Calculated properties

ordered GaP0.8As0.2 (Imm2) / PET-OMat-S+D3(BJ) (machine-learned potential) / lowest zone-center optical phonon frequency (negative if imaginary) 70.27 cm^-1 / mean κ_lat (T = 300 K) 41.28 W/m-K / direction-averaged lattice contribution to the thermal conductivity at 300 K with every element isotopically pure 42.87 W/m-K
CsH2SI (Pmma) / DFT-r2SCAN (remark: without LO-TO splitting) / highest-frequency Γ mode without LO–TO splitting 2498 cm^-1
ordered GaAs0.2Sb0.8 (Cm) / r²SCAN+SOC / ΔEf -0.3 eV/atom
Ca3BrCl5 (Amm2) / DFT-PBEsol / lowest zone-center optical phonon frequency (negative if imaginary) 52.49 cm^-1 / average electronic part of the relative permittivity 3.528 / direction-averaged n(0) 1.878
chalcopyrite ZnSiAs2, at 2 GPa / B3PW91 / V/N 21 Å³/atom
intermetallic IrPdCuGa (F-43m), +1% biaxial strain in the (001) plane / DFT-r2SCAN (remark: without LO-TO splitting) / highest-frequency Γ mode without LO–TO splitting 210 cm^-1
CaLa2Mg (P4/mmm) / DFT-PBEsol (remark: without LO-TO splitting) / highest-frequency Γ mode without LO–TO splitting 208 cm^-1
intermetallic ScMo5 (C2/m) / MACE-MPA-0 (machine-learned potential) / V/N 16 Å³/atom
tantalum titanium nitride (TaTi2N3) (Amm2) / PET-OMAD-S (machine-learned potential) / modulus of rigidity (Hill average) 178.1 GPa / isotropic Young's modulus in the Voigt–Reuss–Hill (VRH) scheme 436.5 GPa / Hill-averaged Poisson ratio 0.226 / polycrystalline longitudinal sound velocity 7.503 km/s / transverse sound velocity vt of the polycrystalline aggregate 4.466 km/s / Debye temperature derived from elastic moduli 686.0 K
silver copper thallium sulfide (AgCuTl2S4) (I-4) / DFT-r2SCAN (remark: metallic, and in good metals electrons carry most of the heat; the lattice part leaves out scattering by electrons, so may be too high) / lowest zone-center optical phonon frequency (negative if imaginary) 43.41 cm^-1 / mean κ_lat (T = 300 K) 2.553 W/m-K / in-plane (⊥ c) lattice thermal conductivity at 300 K 2.611 W/m-K / lattice thermal conductivity in the c direction at 300 K 2.435 W/m-K / direction-averaged lattice contribution to the thermal conductivity at 300 K with every element isotopically pure 2.558 W/m-K
Au2AsPO8 (C2), +2.4% uniaxial strain along [010] / mBJ / computed energy band gap 3.0 eV
ordered Cs0.5K0.5LiS (P4mm) / MACE-MPA-0 (machine-learned potential) / ΔEf -1.2 eV/atom
TiPt2Se3Te3 (P3m1) / BEEF-vdW / computed energy band gap 0.0 eV
Cd2GeSe4 (I-4) / DFT-HSE06 (remark: without LO-TO splitting) / highest-frequency Γ mode without LO–TO splitting 288 cm^-1
intermetallic La2Pt2Mg (Immm) / DFT-HSE06 / Debye temperature derived from elastic moduli 206.9 K
cesium lanthanum thallium iodide (CsLaTl2I6) (R3), on the lattice of RbLaTl2I6 / SevenNet-0 (machine-learned potential) / lowest zone-center optical phonon frequency (negative if imaginary) 18.48 cm^-1
Al4PAs2Sb (P-42m) / mBJ / hole effective mass (harmonic mean over directions) 0.312 m₀
lutetium aluminum chloride (LuAlCl6) (C2) / r²SCAN+D3(BJ)-ATM+SOC / V/N 26 Å³/atom
tin hafnium oxide (SnHfO3) (R3m), started as R3m / DFT-r2SCAN / ΔEf -2.7 eV/atom
scandium lutetium oxide (ScLuO3) (P-6m2) / DD-r²SCANH / computed energy band gap 4.6 eV
Pb4S3O5 (P1) / DFT-PBEsol / ΔEf -0.4 eV/atom
intermetallic Fe5Pb (P-3m1) / SOGGA11 / V/N 14 Å³/atom
scandium nickel arsenide (ScNiAs) (F-43m) / HLE17 / computed lowest direct bandgap 1.081 eV
titanium copper boride (TiCuB) (Cmcm) / DFT-r2SCAN / ΔEf -0.6 eV/atom
intermetallic MgRhZn (Imma), on the lattice of MgAgZn / DFT-r2SCAN / electron-phonon coupling constant λ 0.480 / electron MFP at 300 K 5.069 nm
MgCd5Se6 (C222) / mBJ / computed lowest direct bandgap 2.196 eV
Al6P2As3Sb (P3m1) / DFT-HSE06 / computed lowest direct bandgap 1.206 eV / hole effective mass (harmonic mean over directions) 0.289 m₀
Na2HgSe2 (I4/mmm), +0.8% biaxial strain in the (001) plane / PET-OMat-S (machine-learned potential) / V/N 31 Å³/atom
ordered InGa0.5Al0.5O3 (P-6m2), +1.6% biaxial strain in the (0001) plane / DFT-PBEsol / strain energy Es 5.252 meV per atom / average in-plane stress (σxx + σyy)/2 (tensile > 0) 4.640 GPa
eta-AuSn4 (Ccce), +1.6% uniaxial strain along [001] / HSE12+SOC / computed energy band gap 0.0 eV
intermetallic CoPt2Ni (C2/m) / optB88-vdW / magnetic moment per atom 0.8 μ_B/atom
lithium ruthenium arsenide (LiRuAs) (P-62m) / DFT-r2SCAN / calculated density 7.149 g/cc / avg. NN distance rNN 2.474 angstrom / a 6.525 angstrom / c lattice constant 3.458 angstrom / mean distance between the lithium site and the 11 closest atoms 2.745 angstrom